Computed values

| Compound | System | Method | Remark | Result |
|---|---|---|---|---|
| monolayer of SnSe2 sliding over an identically oriented HfSe2 monolayer from the AbC AbC to the AbC BcA arrangement | sites lettered from the bottom, anions in capitals, strained to a common lattice | LDA | not checked against measurements | lattice parameter 3.721 Å; change in the electrostatic potential offset (upper vacuum plateau minus lower) -60.9 mV; reversible 2D polarisation P_⊥ (half the absolute change in perpendicular dipole moment per unit area) 0.270 pC/m; sliding barrier (out of AbC AbC stacking) 31.70 meV per unit cell; sliding barrier per area (out of AbC AbC stacking) 2.643 meV/Å²; sliding barrier (out of AbC BcA stacking) 4.50 meV per unit cell |
| the aqueous cleavage of the Si-O bond of SiF3-OB(OH)2 (a cluster model of borosilicate glass) by HF2⁻ | 3 further explicit waters, etchant at 1 mol/L, associative path | ωB97M-V/SMD//B3LYP-D4 | this method missed its lab check | ΔE_el(separated reactants → reactant complex) -41.1 kJ/mol; electronic energy of intermediate 1 (adduct) referenced to the infinitely separated reactants -98.7 kJ/mol; electronic energy of the second transition state relative to the separated reactants (Si-O forms and H transfer) -78.9 kJ/mol; electronic energy of the addition intermediate Int2 relative to the separated-reactant asymptote -104.1 kJ/mol; ΔE_elec of the third TS (2 H transfers) relative to the isolated reactants -87.5 kJ/mol; electronic energy of the adduct (third intermediate) referenced to the infinitely separated reactants -93.4 kJ/mol |
| θ-Al2O3 | nitrogen–vacancy complex (N_{O}–V_{Al}), in its lowest form at each charge | HSE | the supercell may bias an open shell's anisotropy; not checked against measurements | minimum principal component of the elastic dipole tensor for q = 0 (positive = expansive) -3.0 eV; second-largest principal component of the elastic dipole tensor for charge state 0 (positive if the defect expands the lattice) -2.9 eV; highest principal component of the elastic dipole tensor, P_max (charge state 0, positive for expansion of the host) 18.3 eV |
| bare W(110) | ordered monolayer of the phosphonic acid C11H25O3P (R-PO(OH)2 → RPO3H* + ½ H2, R = undecyl), 3.54 molecules per nm², 1 per cell | BEEF-vdW on rev-vdW-DF2 geometries | this kind of calculation missed its lab check; such changes were mostly too negative | ΔWF upon coating -1.96 eV |
| coincidence interface of Al3Sc(111) with N-terminated TiN(111) | matched at 1:4 surface cells, rotated by 0°, TiN strained by -3.4% and -3.4% | r²SCAN | an idealized interface; the partner is strained, as a thick film wouldn't be | shortest Al-N distance across the interface 1.98 Å; shortest Al-Ti distance across the interface 2.95 Å; shortest Sc-N distance across the interface 2.16 Å; shortest Sc-Ti distance across the interface 3.10 Å |
| BCl3 adsorption on Si(100)-2×1 with a single Cl on each atom of every dimer | coverage 0.85 per nm², intact | RPA+rSE@PBEsol//r2SCAN+rVV10 | not checked against measurements | E_slab+ads − E_slab − E_ads,free -0.24 eV |
| B+Y co-substituted rocksalt AlN (cation-site fractions: 12.5% B, 12.5% Y) | stress-free, one quasi-random Al36B6Y6N48 cell | r2SCAN+rVV10 | - | ECN(Al) 5.1; average bond length of Al 2.010 Å; ECN(Y) 5.6; average bond length of Y 2.288 Å; ECN(B) 3.0; average bond length of B 1.485 Å |
| amorphous In-Zn oxide (In:Zn = 1:3) | O atom (bonded to 2 In and 2 Zn at 1.95 to 2.16 Å), defect-free, quenched sample 4 | r²SCAN | such values missed their lab check; a learned potential made the glass | ¹⁷O quadrupolar coupling constant C_Q 3.14 MHz; EFG tensor asymmetry 0.81 |
| clean ruthenium (0001) versus OH-terminated amorphous SiO2 (4.1 OH/nm²) | initial uptake of tricarbonyl(1,3-cyclohexadiene)ruthenium after the inhibitor bis(dimethylamino)dimethylsilane (100 Pa; a full layer wherever it stays), precursor at 10 Pa | transition-state theory on rev-vdW-DF2//r2SCAN+rVV10 (no better than guessing on published processes) | this method missed its lab check on sticking probabilities; first steps on ideal surfaces, not a film's selectivity; one patch of a glass that a learned potential made; the slab has a lower form; this approach missed its lab check on selectivity; uptake on Ru(0001) is rough; uptake on SiO2 may be too high | log10(R_Ru(0001)/R_SiO2) for uptake at 150 °C 5.4; log10(R_Ru(0001)/R_SiO2) for uptake at 250 °C 4.0 |
| Co_Al at the Σ5 (310)[001] STGB of CsCl-type NiAl | one solute atom per 0.78 nm² | RPBE | not checked against measurements | solute-induced change in the work of separation per solute atom in the Rice-Wang model, lowest-energy site on either fracture surface (negative = embrittling) 0.31 eV |
| hexagonal CdSe | molybdenum substituting for cadmium (Mo_{Cd}) | r2SCAN+rVV10 | - | net atomic charge of Mo from Bader analysis, defect charge state +2 1.31 e; net atomic charge of Mo from Bader analysis, defect charge state +1 1.20 e; net atomic charge of Mo from Bader analysis, defect charge state 0 1.01 e |
| Ga-Zn-O in the amorphous phase (Ga:Zn at. ratio 5:1) | O atom (bonded to 3 Ga; 3.07 Å from the defect) at interstitial H (charge -1; as H on metal; nearest metals Ga at 1.5 Å, Ga at 2.0 Å, Ga at 3.2 Å, Zn at 3.3 Å and Ga at 3.6 Å) | r²SCAN | such values missed their lab check; a learned potential made the glass; usually not the lowest form at this charge; includes a lasting rearrangement of the glass | ¹⁷O quadrupolar coupling constant C_Q 4.22 MHz; EFG tensor asymmetry 0.59 |
| CF2 adsorption on clean Ia-3 Y2O3(111) | coverage 0.52 per nm², intact | r2SCAN+rVV10 | at best metastable, as a reacted form is lower in r2SCAN+rVV10 | net Bader charge of the adsorbate -0.25 e; shift in the local vacuum level above the surface upon adsorption 0.39 eV |
| surface step ScCl3* + AlCl2* → AlCl3* + ScCl2* on the Al/Sc-terminated (111) face of Al3Sc | - | harmonic transition-state theory on r2SCAN+rVV10//rev-vdW-DF2 | the same calculation in rev-vdW-DF2 missed its lab check on barriers; the barrier may be too low, as DFT didn't follow the whole path | base-10 logarithm of the per-site forward rate constant in s⁻¹ at 200 °C and unit coverages 3.4; base-10 logarithm of the per-site forward rate constant in s⁻¹ at 300 °C and unit coverages 5.2; base-10 logarithm of the per-site forward rate constant in s⁻¹ at 400 °C and unit coverages 6.4; log₁₀(k_−1/s⁻¹), reverse step, per site with θ = 1 for each reacting adsorbate, T = 300 °C 13.1 |
| AlMe3 adsorbed on hydroxylated bixbyite In2O3(111), with 3.4 bridging OH per nm² | coverage 0.56 per nm², reacted: split into AlC2H6 (on O) and CH3 (on O), 1 Al-C bond opened | rev-vdW-DF2//r2SCAN+rVV10 | not checked against measurements; electrons probably enter the slab's conduction band, so it's sensitive to the cell and method; counts from the monomer, though the vapour can be largely dimers; other products may be lower | adsorption energy with surface reaction, referenced to the gas-phase molecule (exothermic negative) -2.85 eV |
| the reaction Al(acac)I2* → AlI2* + acac* on Al/Co-terminated CoAl(110) | acac: acetylacetonate | harmonic transition-state theory on r2SCAN+rVV10//rev-vdW-DF2 | the same calculation in rev-vdW-DF2 missed its lab check on barriers; an adsorbate has partly split; the program warned about an electronic state; the barrier may be far too high, as the path may not begin at the reactant's lowest pose; the slab's lower magnetic state isn't used | log10 of the forward rate constant in s⁻¹ at 200 °C -5.1; log10 of the forward rate constant in s⁻¹ at 300 °C -2.3; log10 of the forward rate constant in s⁻¹ at 400 °C -0.2 |